Simulation summary

Within HSE06 (with PBE's spin-orbit coupling added), TlLu(SO4)2 [R-3] (gap: HSE06, wavelength: 589, thickness: 500) is found to have a theoretical offset of the smallest direct gap above the band gap in the presence of spin-orbit interaction of 0.59 eV.